DFT results

Ta₂V₄C₃As₃ in C2/c / r2SCAN / mean Bader basin volume V_Bader of Ta 12.0 Å^3 / mean Bader basin volume V_Bader of V 8.9 Å^3 / mean Bader basin volume V_Bader of C 11.6 Å^3 / mean Bader basin volume V_Bader of As 19.2 Å^3
TaNbW14 in Cmmm / r2SCAN / mean Bader basin volume V_Bader of Ta 14.1 Å^3 / mean Bader basin volume V_Bader of Nb 13.4 Å^3 / mean Bader basin volume V_Bader of W 16.5 Å^3
Ba₃AlSi₂ in P2₁/c / r2SCAN / mean Bader basin volume V_Bader of Ba 32.8 Å^3 / mean Bader basin volume V_Bader of Al 18.2 Å^3 / mean Bader basin volume V_Bader of Si 49.0 Å^3
ScPtGa₂ in Cmcm / r2SCAN / mean Bader basin volume V_Bader of Sc 11.4 Å^3 / mean Bader basin volume V_Bader of Pt 24.3 Å^3 / mean Bader basin volume V_Bader of Ga 15.9 Å^3
Pb3CdSe4 in R-3m / r2SCAN+rVV10 / mean Bader basin volume V_Bader of Pb 25.2 Å^3 / mean Bader basin volume V_Bader of Cd 18.8 Å^3 / mean Bader basin volume V_Bader of Se 30.9 Å^3
AgNpO₂(SeO₃) (silver neptunyl(V) selenite) in P-1 / r2SCAN+U / mean Bader basin volume V_Bader of Ag 18.4 Å^3 / mean Bader basin volume V_Bader of Np 15.6 Å^3 / mean Bader basin volume V_Bader of Se 15.7 Å^3 / mean Bader basin volume V_Bader of O 13.9 Å^3
Fe₂NiAl in P4/mmm / r2SCAN / mean Bader basin volume V_Bader of Fe 12.8 Å^3 / mean Bader basin volume V_Bader of Ni 15.1 Å^3 / mean Bader basin volume V_Bader of Al 6.7 Å^3
La₂Co₂Zn₂C in C2/m / r2SCAN / mean Bader basin volume V_Bader of La 22.6 Å^3 / mean Bader basin volume V_Bader of Co 15.9 Å^3 / mean Bader basin volume V_Bader of Zn 19.8 Å^3 / mean Bader basin volume V_Bader of C 13.4 Å^3
C16H28N2NiO8 in P-1 / r2SCAN+rVV10 / mean Bader basin volume V_Bader of N 8.5 Å^3 / mean Bader basin volume V_Bader of H 5.8 Å^3 / mean Bader basin volume V_Bader of Ni 9.7 Å^3 / mean Bader basin volume V_Bader of C 7.0 Å^3 / mean Bader basin volume V_Bader of O 14.4 Å^3
La5GaSn2 in I4/mcm / r2SCAN / mean Bader basin volume V_Bader of La 28.1 Å^3 / mean Bader basin volume V_Bader of Ga 32.1 Å^3 / mean Bader basin volume V_Bader of Sn 44.0 Å^3
ZrCoNi in Imma / r2SCAN / mean Bader basin volume V_Bader of Zr 13.8 Å^3 / mean Bader basin volume V_Bader of Co 13.8 Å^3 / mean Bader basin volume V_Bader of Ni 13.9 Å^3
CrSnO2 in R-3m / r2SCAN+U / mean Bader basin volume V_Bader of Cr 8.1 Å^3 / mean Bader basin volume V_Bader of Sn 20.8 Å^3 / mean Bader basin volume V_Bader of O 12.2 Å^3